First-principles data

formula & case & functional & remark & distance from Al to its nearest atom [Å] \\
\hline
interstitial Al in amorphous Ge₂As₃Se₅ & total cell charge +1, mean over cells of the lowest-energy site & r2SCAN & this method missed its lab check; a learned potential made the glass; the guest binds to a flaw of the glass in some cells & 2.38 \\